Task: estimate the r2SCAN result for B1 SZn.
Answer: theoretical bandgap 0.13 eV
As measured, SZn (phase not stated) has a band gap of 3.6 eV (bulk).

Task: estimate the rev-vdW-DF2 result for BBr2Ti2 (space group R-3m, no. 166).
Answer: theoretical bandgap 0.00 eV

Q: What does r2SCAN give for Si6V7W3 (space group P-62m, no. 189)?
A: The theoretical bandgap is 0.00 eV.

Q: What does an optimally tuned hybrid with spin-orbit coupling give for Ge2N3Na (space group Cmc21, no. 36)?
A: The theoretical bandgap is 4.51 eV.

Q: What does HSE06 give for LiZn2GaO4 (space group I-4)?
A: The theoretical bandgap is 3.65 eV.

Task: estimate the HSE06 result for F6RbScZn (space group F-43m, no. 216).
Answer: theoretical bandgap 8.77 eV

Task: estimate the HSE06 result for HgO6Sb2 (space group P-31m, no. 162).
Answer: theoretical bandgap 2.17 eV

Task: estimate the DD-r2SCANH with spin-orbit coupling result for PoOI2 (space group P21/m).
Answer: theoretical bandgap 1.66 eV